Relaxed structures from a DFT study of the etch step *RuCl3 + *Cl → RuCl4(g) (the Ru is an adatom, and takes Cl from the terrace) on RuAl(110) with 6.0 Cl per nm² on its terrace

They can include metastable forms and reference structures, such as a clean host or a free molecule. Learned potentials proposed many of the starting structures, and made any amorphous part.

A slab (Al32Cl9Ru33, net moment 7.2 μB), relaxed in r2SCAN+rVV10 with the first 32 atoms held:
74
Lattice="11.9071 0 0 -5.9535 8.4196 0 0 0 22.5" pbc="T T F"
Al 1.488 0 6
Al 4.465 0 6
Al 7.442 0 6
Al 10.419 0 6
Ru 0 2.105 6
Ru 2.977 2.105 6
Ru 5.954 2.105 6
Ru 8.93 2.105 6
Al -1.488 4.21 6
Al 1.488 4.21 6
Al 4.465 4.21 6
Al 7.442 4.21 6
Ru -2.977 6.315 6
Ru 0 6.315 6
Ru 2.977 6.315 6
Ru 5.954 6.315 6
Ru 0 0 8.105
Ru 2.977 0 8.105
Ru 5.954 0 8.105
Ru 8.93 0 8.105
Al -1.488 2.105 8.105
Al 1.488 2.105 8.105
Al 4.465 2.105 8.105
Al 7.442 2.105 8.105
Ru -2.977 4.21 8.105
Ru 0 4.21 8.105
Ru 2.977 4.21 8.105
Ru 5.954 4.21 8.105
Al -4.465 6.315 8.105
Al -1.488 6.315 8.105
Al 1.488 6.315 8.105
Al 4.465 6.315 8.105
Ru 2.981 2.105 10.137
Ru 5.965 2.105 10.132
Al 1.493 0.008 10.227
Ru 0.009 2.105 10.189
Ru 8.917 2.105 10.192
Al -1.499 4.217 10.238
Al 1.493 4.202 10.226
Al 4.455 4.212 10.185
Al 7.456 4.224 10.226
Ru -2.983 6.306 10.229
Ru -0.001 6.307 10.226
Ru 2.97 6.323 10.229
Ru 5.953 6.322 10.226
Al -1.498 8.417 10.186
Al 1.502 8.405 10.226
Al 4.454 8.412 10.238
Al 4.528 2.105 12.075
Al 10.361 2.105 12.131
Al 1.562 2.105 12.158
Al 7.407 2.105 12.158
Al 1.502 6.162 12.219
Al 4.441 6.216 12.207
Al -1.512 6.413 12.206
Al -4.452 6.468 12.219
Ru -0.046 0.079 12.341
Ru 5.97 0.053 12.29
Ru -0.046 4.131 12.341
Ru 5.969 4.156 12.29
Ru 3.01 0.079 12.396
Ru 3.01 4.13 12.397
Ru 8.896 0.033 12.559
Ru 8.896 4.176 12.559
Cl 0.104 2.104 14.042
Cl 7.184 5.166 14.132
Cl 1.231 7.462 14.132
Cl 8.74 2.104 14.173
Cl -1.321 5.189 14.155
Cl 4.633 7.44 14.155
Ru 3.61 2.106 14.303
Cl 2.932 4.312 14.762
Cl -3.01 8.316 14.762
Cl 5.346 2.113 15.77

A slab (Al32Cl9Ru33), relaxed in r2SCAN+rVV10 with the first 32 atoms held:
74
Lattice="11.9071 0 0 -5.9535 8.4196 0 0 0 22.5" pbc="T T F"
Al 1.488 0 6
Al 4.465 0 6
Al 7.442 0 6
Al 10.419 0 6
Ru 0 2.105 6
Ru 2.977 2.105 6
Ru 5.954 2.105 6
Ru 8.93 2.105 6
Al -1.488 4.21 6
Al 1.488 4.21 6
Al 4.465 4.21 6
Al 7.442 4.21 6
Ru -2.977 6.315 6
Ru 0 6.315 6
Ru 2.977 6.315 6
Ru 5.954 6.315 6
Ru 0 0 8.105
Ru 2.977 0 8.105
Ru 5.954 0 8.105
Ru 8.93 0 8.105
Al -1.488 2.105 8.105
Al 1.488 2.105 8.105
Al 4.465 2.105 8.105
Al 7.442 2.105 8.105
Ru -2.977 4.21 8.105
Ru 0 4.21 8.105
Ru 2.977 4.21 8.105
Ru 5.954 4.21 8.105
Al -4.465 6.315 8.105
Al -1.488 6.315 8.105
Al 1.488 6.315 8.105
Al 4.465 6.315 8.105
Ru 2.975 2.105 10.129
Ru 5.964 2.105 10.127
Al 1.494 0.004 10.223
Ru 0.014 2.105 10.195
Ru 8.916 2.105 10.193
Al -1.498 4.213 10.236
Al 1.494 4.206 10.223
Al 4.455 4.216 10.188
Al 7.451 4.223 10.234
Ru -2.984 6.298 10.224
Ru 0.002 6.306 10.231
Ru 2.97 6.331 10.224
Ru 5.955 6.323 10.231
Al -1.499 8.413 10.188
Al 1.497 8.407 10.233
Al 4.456 8.416 10.236
Al 4.529 2.105 12.053
Al 10.361 2.105 12.136
Al 1.585 2.105 12.181
Al 7.397 2.105 12.157
Al 1.51 6.161 12.226
Al 4.437 6.239 12.204
Al -1.516 6.391 12.204
Al -4.444 6.468 12.227
Ru 5.957 0.05 12.299
Ru -0.04 0.084 12.34
Ru -0.04 4.126 12.34
Ru 5.956 4.16 12.299
Ru 3.024 0.066 12.37
Ru 3.024 4.144 12.37
Ru 8.896 0.041 12.555
Ru 8.896 4.169 12.555
Cl 0.122 2.105 14.047
Cl 7.182 5.167 14.133
Cl 1.229 7.462 14.133
Ru 3.662 2.105 14.229
Cl 8.729 2.105 14.172
Cl -1.32 5.175 14.154
Cl 4.634 7.455 14.154
Cl 3.14 4.316 14.725
Cl -2.813 8.313 14.725
Cl 5.266 2.107 15.868

A slab (Al32Cl9Ru33), relaxed in r2SCAN+rVV10 with the first 32 atoms held:
74
Lattice="11.9071 0 0 -5.9535 8.4196 0 0 0 22.5" pbc="T T F"
Al 1.488 0 6
Al 4.465 0 6
Al 7.442 0 6
Al 10.419 0 6
Ru 0 2.105 6
Ru 2.977 2.105 6
Ru 5.954 2.105 6
Ru 8.93 2.105 6
Al -1.488 4.21 6
Al 1.488 4.21 6
Al 4.465 4.21 6
Al 7.442 4.21 6
Ru -2.977 6.315 6
Ru 0 6.315 6
Ru 2.977 6.315 6
Ru 5.954 6.315 6
Ru 0 0 8.105
Ru 2.977 0 8.105
Ru 5.954 0 8.105
Ru 8.93 0 8.105
Al -1.488 2.105 8.105
Al 1.488 2.105 8.105
Al 4.465 2.105 8.105
Al 7.442 2.105 8.105
Ru -2.977 4.21 8.105
Ru 0 4.21 8.105
Ru 2.977 4.21 8.105
Ru 5.954 4.21 8.105
Al -4.465 6.315 8.105
Al -1.488 6.315 8.105
Al 1.488 6.315 8.105
Al 4.465 6.315 8.105
Al 1.509 0.015 10.205
Al 10.416 0.029 10.211
Ru 0.023 2.117 10.195
Ru 3.003 2.117 10.176
Ru 5.918 2.099 10.185
Ru 8.907 2.104 10.205
Al -1.494 4.204 10.236
Al 1.465 4.231 10.152
Al 4.483 4.234 10.181
Al 7.437 4.204 10.189
Ru -2.988 6.307 10.223
Ru -0.018 6.318 10.23
Ru 3.003 6.321 10.215
Ru 5.969 6.331 10.208
Al -1.506 8.396 10.234
Al 1.486 8.416 10.232
Al 7.335 2.043 12.178
Al -1.448 2.135 12.162
Al 1.58 2.147 12.191
Al 4.454 2.112 12.214
Al 7.441 6.236 12.227
Al 1.553 6.368 12.17
Al 4.541 6.441 12.213
Ru 0.075 0.086 12.291
Ru 0.095 4.219 12.301
Ru 3.011 4.216 12.338
Al -1.577 6.213 12.295
Ru 8.959 0.051 12.369
Ru 8.88 4.136 12.353
Ru 5.933 4.213 12.365
Ru -3.009 8.412 12.445
Ru -0.083 8.365 12.354
Cl 8.766 1.989 14.043
Cl 0.2 6.282 14.034
Cl 0.138 2.337 14.076
Cl 4.457 0.841 14.188
Ru 4.059 4.977 14.202
Cl -4.684 7.536 14.151
Cl -2.64 5.225 14.43
Cl 3.246 7.185 14.469
Cl 5.893 3.68 14.697
Cl 3.04 4.621 16.229

A slab (Al32Cl9Ru33, net moment 7.1 μB), relaxed in r2SCAN+rVV10 with the first 32 atoms held:
74
Lattice="11.9071 0 0 -5.9535 8.4196 0 0 0 22.5" pbc="T T F"
Al 1.488 0 6
Al 4.465 0 6
Al 7.442 0 6
Al 10.419 0 6
Ru 0 2.105 6
Ru 2.977 2.105 6
Ru 5.954 2.105 6
Ru 8.93 2.105 6
Al -1.488 4.21 6
Al 1.488 4.21 6
Al 4.465 4.21 6
Al 7.442 4.21 6
Ru -2.977 6.315 6
Ru 0 6.315 6
Ru 2.977 6.315 6
Ru 5.954 6.315 6
Ru 0 0 8.105
Ru 2.977 0 8.105
Ru 5.954 0 8.105
Ru 8.93 0 8.105
Al -1.488 2.105 8.105
Al 1.488 2.105 8.105
Al 4.465 2.105 8.105
Al 7.442 2.105 8.105
Ru -2.977 4.21 8.105
Ru 0 4.21 8.105
Ru 2.977 4.21 8.105
Ru 5.954 4.21 8.105
Al -4.465 6.315 8.105
Al -1.488 6.315 8.105
Al 1.488 6.315 8.105
Al 4.465 6.315 8.105
Ru 2.981 2.105 10.137
Ru 5.965 2.105 10.133
Al 1.493 0.008 10.227
Ru 0.009 2.105 10.189
Ru 8.917 2.105 10.192
Al -1.5 4.217 10.238
Al 1.492 4.202 10.226
Al 4.456 4.213 10.185
Al 7.455 4.224 10.226
Ru -2.983 6.307 10.229
Ru -0.001 6.307 10.226
Ru 2.971 6.323 10.229
Ru 5.952 6.323 10.225
Al -1.497 8.417 10.187
Al 1.502 8.405 10.226
Al 4.453 8.412 10.239
Al 4.528 2.104 12.076
Al 10.362 2.104 12.131
Al 1.562 2.105 12.158
Al 7.407 2.105 12.158
Al 1.502 6.163 12.219
Al 4.442 6.216 12.207
Al -1.513 6.414 12.207
Al -4.452 6.466 12.218
Ru -0.045 0.079 12.341
Ru 5.971 0.053 12.29
Ru -0.045 4.131 12.341
Ru 5.969 4.156 12.29
Ru 3.01 0.079 12.395
Ru 3.01 4.131 12.395
Ru 8.896 0.034 12.559
Ru 8.896 4.176 12.559
Cl 0.108 2.105 14.043
Cl 7.184 5.165 14.132
Cl 1.231 7.463 14.133
Cl 8.742 2.104 14.173
Cl -1.321 5.189 14.154
Cl 4.633 7.44 14.155
Ru 3.601 2.105 14.303
Cl 2.935 4.315 14.76
Cl -3.011 8.313 14.76
Cl 5.343 2.107 15.762

A slab (Al32Cl5Ru32, net moment 1.3 μB), relaxed in r2SCAN+rVV10 with the first 32 atoms held:
69
Lattice="11.9071 0 0 -5.9535 8.4196 0 0 0 22.5" pbc="T T F"
Al 1.488 0 6
Al 4.465 0 6
Al 7.442 0 6
Al 10.419 0 6
Ru 0 2.105 6
Ru 2.977 2.105 6
Ru 5.954 2.105 6
Ru 8.93 2.105 6
Al -1.488 4.21 6
Al 1.488 4.21 6
Al 4.465 4.21 6
Al 7.442 4.21 6
Ru -2.977 6.315 6
Ru 0 6.315 6
Ru 2.977 6.315 6
Ru 5.954 6.315 6
Ru 0 0 8.105
Ru 2.977 0 8.105
Ru 5.954 0 8.105
Ru 8.93 0 8.105
Al -1.488 2.105 8.105
Al 1.488 2.105 8.105
Al 4.465 2.105 8.105
Al 7.442 2.105 8.105
Ru -2.977 4.21 8.105
Ru 0 4.21 8.105
Ru 2.977 4.21 8.105
Ru 5.954 4.21 8.105
Al -4.465 6.315 8.105
Al -1.488 6.315 8.105
Al 1.488 6.315 8.105
Al 4.465 6.315 8.105
Al 1.481 0.003 10.176
Al 4.472 0.003 10.176
Ru 0.015 2.105 10.155
Ru 2.977 2.105 10.184
Ru 5.938 2.105 10.155
Ru 8.93 2.105 10.222
Al -1.498 4.213 10.226
Al 1.481 4.207 10.176
Al 4.473 4.207 10.176
Al 7.452 4.212 10.226
Ru -2.977 6.305 10.227
Ru 0 6.315 10.207
Ru 2.977 6.325 10.227
Ru 5.954 6.315 10.207
Al 1.498 8.417 10.226
Al 4.456 8.417 10.226
Al -1.447 2.105 12.161
Al 7.4 2.105 12.161
Al 1.505 6.189 12.224
Al 4.448 6.189 12.224
Al -4.449 6.44 12.224
Al -1.505 6.44 12.224
Ru -0.009 0.053 12.322
Ru 2.977 0.104 12.273
Ru 5.962 0.054 12.322
Al 1.42 2.104 12.266
Al 4.534 2.104 12.265
Ru 2.977 4.105 12.273
Ru -0.008 4.156 12.322
Ru 5.962 4.156 12.322
Ru 8.93 0.029 12.556
Ru 8.931 4.18 12.556
Cl 8.93 2.105 14.144
Cl -1.269 5.105 14.171
Cl 7.223 5.105 14.171
Cl 1.269 7.524 14.171
Cl 4.684 7.524 14.172

A slab (Al32Cl5Ru32, net moment 5.1 μB), relaxed in r2SCAN+rVV10 with the first 32 atoms held:
69
Lattice="11.9071 0 0 -5.9535 8.4196 0 0 0 22.5" pbc="T T F"
Al 1.488 0 6
Al 4.465 0 6
Al 7.442 0 6
Al 10.419 0 6
Ru 0 2.105 6
Ru 2.977 2.105 6
Ru 5.954 2.105 6
Ru 8.93 2.105 6
Al -1.488 4.21 6
Al 1.488 4.21 6
Al 4.465 4.21 6
Al 7.442 4.21 6
Ru -2.977 6.315 6
Ru 0 6.315 6
Ru 2.977 6.315 6
Ru 5.954 6.315 6
Ru 0 0 8.105
Ru 2.977 0 8.105
Ru 5.954 0 8.105
Ru 8.93 0 8.105
Al -1.488 2.105 8.105
Al 1.488 2.105 8.105
Al 4.465 2.105 8.105
Al 7.442 2.105 8.105
Ru -2.977 4.21 8.105
Ru 0 4.21 8.105
Ru 2.977 4.21 8.105
Ru 5.954 4.21 8.105
Al -4.465 6.315 8.105
Al -1.488 6.315 8.105
Al 1.488 6.315 8.105
Al 4.465 6.315 8.105
Al 4.47 0.017 10.168
Al 7.464 0.011 10.22
Ru 0.002 2.101 10.206
Ru 2.973 2.104 10.188
Ru 5.955 2.107 10.19
Ru 8.938 2.105 10.196
Al -1.473 4.212 10.206
Al 1.475 4.217 10.213
Al 4.453 4.211 10.173
Al 7.448 4.207 10.179
Ru -2.978 6.323 10.192
Ru -0.008 6.326 10.2
Ru 2.972 6.316 10.201
Ru 5.96 6.313 10.201
Al -4.485 8.417 10.212
Al 4.464 8.407 10.221
Al -1.478 2.132 12.202
Al 1.464 2.065 12.208
Al 7.483 2.172 12.244
Al 7.421 6.198 12.244
Al 1.49 6.29 12.213
Al 4.449 6.255 12.245
Al -1.465 6.438 12.229
Ru 2.968 0.027 12.3
Ru 5.965 0.09 12.313
Al 4.442 2.086 12.266
Ru -2.933 4.212 12.301
Ru 2.959 4.204 12.329
Ru 5.917 4.161 12.264
Ru -0.013 4.225 12.432
Ru 5.953 8.367 12.45
Ru 2.996 8.404 12.462
Cl 10.47 0.945 14.216
Cl 1.523 3.343 14.203
Cl -1.572 5.136 14.173
Cl -4.323 7.571 14.174
Cl 1.355 7.605 14.184

A slab (Al32Cl5Ru32, net moment 1.1 μB), relaxed in r2SCAN+rVV10 with the first 32 atoms held:
69
Lattice="11.9071 0 0 -5.9535 8.4196 0 0 0 22.5" pbc="T T F"
Al 1.488 0 6
Al 4.465 0 6
Al 7.442 0 6
Al 10.419 0 6
Ru 0 2.105 6
Ru 2.977 2.105 6
Ru 5.954 2.105 6
Ru 8.93 2.105 6
Al -1.488 4.21 6
Al 1.488 4.21 6
Al 4.465 4.21 6
Al 7.442 4.21 6
Ru -2.977 6.315 6
Ru 0 6.315 6
Ru 2.977 6.315 6
Ru 5.954 6.315 6
Ru 0 0 8.105
Ru 2.977 0 8.105
Ru 5.954 0 8.105
Ru 8.93 0 8.105
Al -1.488 2.105 8.105
Al 1.488 2.105 8.105
Al 4.465 2.105 8.105
Al 7.442 2.105 8.105
Ru -2.977 4.21 8.105
Ru 0 4.21 8.105
Ru 2.977 4.21 8.105
Ru 5.954 4.21 8.105
Al -4.465 6.315 8.105
Al -1.488 6.315 8.105
Al 1.488 6.315 8.105
Al 4.465 6.315 8.105
Al 7.438 0.011 10.193
Ru 0.022 2.105 10.167
Ru 2.977 2.105 10.209
Ru 5.931 2.105 10.167
Ru 8.93 2.106 10.211
Al -1.483 4.199 10.193
Al 1.512 4.219 10.215
Al 4.444 4.235 10.215
Al 7.425 4.211 10.203
Ru -2.964 6.293 10.205
Ru 0 6.315 10.187
Ru 2.963 6.336 10.205
Ru 5.954 6.315 10.192
Al -4.444 8.395 10.216
Al -1.513 8.411 10.214
Al 4.481 8.419 10.203
Al -1.352 2.105 12.222
Al 1.522 2.137 12.218
Al 4.431 2.073 12.218
Al 7.305 2.104 12.222
Al -1.513 6.18 12.237
Al 7.449 6.206 12.231
Al 1.512 6.449 12.236
Al 4.458 6.423 12.23
Ru 5.902 0.012 12.295
Ru 8.936 0.085 12.299
Ru 8.926 4.124 12.298
Ru 0.05 4.197 12.296
Ru 5.873 4.247 12.319
Ru -5.874 8.382 12.318
Ru 2.973 4.271 12.463
Ru -2.971 8.358 12.464
Cl 8.932 2.103 14.073
Cl 1.467 0.884 14.216
Cl 4.487 3.324 14.216
Cl 1.345 5.097 14.192
Cl -1.344 7.534 14.193

A slab (Al32Cl9Ru33, net moment 2.6 μB), relaxed in r2SCAN+rVV10 with the first 32 atoms held:
74
Lattice="11.9071 0 0 -5.9535 8.4196 0 0 0 22.5" pbc="T T F"
Al 1.488 0 6
Al 4.465 0 6
Al 7.442 0 6
Al 10.419 0 6
Ru 0 2.105 6
Ru 2.977 2.105 6
Ru 5.954 2.105 6
Ru 8.93 2.105 6
Al -1.488 4.21 6
Al 1.488 4.21 6
Al 4.465 4.21 6
Al 7.442 4.21 6
Ru -2.977 6.315 6
Ru 0 6.315 6
Ru 2.977 6.315 6
Ru 5.954 6.315 6
Ru 0 0 8.105
Ru 2.977 0 8.105
Ru 5.954 0 8.105
Ru 8.93 0 8.105
Al -1.488 2.105 8.105
Al 1.488 2.105 8.105
Al 4.465 2.105 8.105
Al 7.442 2.105 8.105
Ru -2.977 4.21 8.105
Ru 0 4.21 8.105
Ru 2.977 4.21 8.105
Ru 5.954 4.21 8.105
Al -4.465 6.315 8.105
Al -1.488 6.315 8.105
Al 1.488 6.315 8.105
Al 4.465 6.315 8.105
Ru -0.015 6.329 10.126
Ru 2.992 6.329 10.126
Al 1.488 0.004 10.247
Al 4.444 0.022 10.233
Al 7.442 0.025 10.196
Al 10.439 0.022 10.233
Ru 0.007 2.113 10.223
Ru 2.97 2.113 10.223
Al -1.482 4.203 10.219
Al 1.488 4.21 10.171
Al 4.459 4.202 10.219
Al 7.442 4.203 10.216
Ru -2.964 6.32 10.183
Ru 5.94 6.32 10.183
Ru 5.948 2.089 10.268
Ru 8.936 2.089 10.268
Al 1.488 6.329 11.976
Al 7.442 6.243 12.143
Al -1.455 6.313 12.15
Al 4.432 6.313 12.15
Al 1.488 2.195 12.215
Al -1.428 2.088 12.269
Al 4.405 2.088 12.27
Al 7.442 2.105 12.289
Ru -2.94 4.224 12.301
Ru 5.917 4.224 12.301
Ru 0.035 4.279 12.4
Ru 2.942 4.28 12.4
Ru -0.001 8.347 12.406
Ru 2.977 8.347 12.406
Ru -3.002 8.381 12.386
Ru 5.979 8.381 12.386
Cl -2.881 6.252 14.03
Cl 5.858 6.251 14.03
Cl 1.488 0.964 14.159
Cl 5.812 2.603 14.159
Cl 9.069 2.604 14.159
Ru 1.488 6.066 14.283
Cl -0.085 4.392 14.734
Cl 3.063 4.394 14.733
Cl -0.112 7.737 14.73
Cl 3.087 7.737 14.73

A slab (Al32Cl9Ru33, net moment 4.9 μB), relaxed in r2SCAN+rVV10 with the first 32 atoms held:
74
Lattice="11.9071 0 0 -5.9535 8.4196 0 0 0 22.5" pbc="T T F"
Al 1.488 0 6
Al 4.465 0 6
Al 7.442 0 6
Al 10.419 0 6
Ru 0 2.105 6
Ru 2.977 2.105 6
Ru 5.954 2.105 6
Ru 8.93 2.105 6
Al -1.488 4.21 6
Al 1.488 4.21 6
Al 4.465 4.21 6
Al 7.442 4.21 6
Ru -2.977 6.315 6
Ru 0 6.315 6
Ru 2.977 6.315 6
Ru 5.954 6.315 6
Ru 0 0 8.105
Ru 2.977 0 8.105
Ru 5.954 0 8.105
Ru 8.93 0 8.105
Al -1.488 2.105 8.105
Al 1.488 2.105 8.105
Al 4.465 2.105 8.105
Al 7.442 2.105 8.105
Ru -2.977 4.21 8.105
Ru 0 4.21 8.105
Ru 2.977 4.21 8.105
Ru 5.954 4.21 8.105
Al -4.465 6.315 8.105
Al -1.488 6.315 8.105
Al 1.488 6.315 8.105
Al 4.465 6.315 8.105
Al 1.507 0.013 10.217
Al 10.434 0 10.212
Ru 0 2.105 10.18
Ru 3.013 2.114 10.168
Ru 5.954 2.105 10.243
Ru 8.894 2.096 10.168
Al -1.507 4.197 10.217
Al 1.473 4.209 10.212
Al 4.486 4.229 10.231
Al 7.421 4.215 10.204
Ru -2.977 6.315 10.194
Ru -0.001 6.299 10.217
Ru 2.977 6.315 10.184
Ru 5.955 6.331 10.216
Al -1.468 8.414 10.204
Al 1.467 8.4 10.231
Al 10.346 2.053 12.135
Al 1.561 2.157 12.135
Al 7.451 1.96 12.211
Al 4.456 2.25 12.211
Al -4.435 6.309 12.174
Al -1.519 6.32 12.174
Al 1.474 6.295 12.209
Al 4.48 6.334 12.208
Ru 0.095 0.072 12.329
Ru -0.095 4.137 12.329
Ru 2.915 4.239 12.335
Ru 3.039 8.39 12.335
Ru 3.052 0.054 12.379
Ru 8.855 4.156 12.379
Ru 5.977 4.267 12.466
Ru -0.024 8.362 12.466
Cl 0 2.105 13.993
Cl -1.627 5.088 14.133
Cl -4.328 7.541 14.133
Cl 4.499 1.094 14.177
Cl 7.409 3.115 14.177
Ru 2.977 6.314 14.301
Cl 5.217 5.546 14.49
Cl 0.738 7.085 14.489
Cl 9.41 0.143 14.693
Cl 2.496 4.066 14.692
